First-principles data

crystal & space group & observed & functional & κ$_{L}$ along a at 300 K (HSE06, BTE) [W/(m K)] & BTE-calculated LTC along the b axis at 300 K using HSE06 [W/(m K)] & κ$_{L}$ along c at 300 K (HSE06, phonon BTE) [W/(m K)] & mean free path above which phonons carry half of the heat at 300 K (Boltzmann transport, HSE06) [nm] & orientation-averaged phonon thermal conductivity at 300 K excluding phonon-isotope scattering (BTE with the HSE06 hybrid functional) [W/(m K)] & relative weight of the four-phonon channel in the scattering of phonons that carry heat, from HSE06-based Boltzmann transport at 300 K [%] \\
\hline
CuAu-ordered GaAs$_{0.5}$P$_{0.5}$ & - & GaAs0.5P0.5 (alloy, F-43m): thermal conductivity = 0.14 W/(cm K) (polycrystal, 273 K, Te-, Se- or Si-doped, n = 2-4e18 cm-3) & HSE06 & 48.51 & 48.51 & 41.28 & 449.8 & 47.30 & 8.1 \\
wolframite-type magnesium tungstate & - & - & HSE06 & 6.07 & 4.48 & 8.91 & 24.3 & 6.55 & 4.7 \\
ordered Ga$_{0.5}$Al$_{0.5}$Sb & P$\bar{4}$m2 & - & HSE06 & 47.57 & 47.57 & 42.99 & 1290.6 & 47.05 & 18.2 \\
zinc-blende gallium phosphide & - & thermal conductivity = 0.77 W/(cm K) (cubic, 300 K), thermal conductivity = 110 W/(m K) (300 K) & HSE06 & 106.43 & 106.43 & 106.43 & 800.7 & 118.36 & 15.3 \\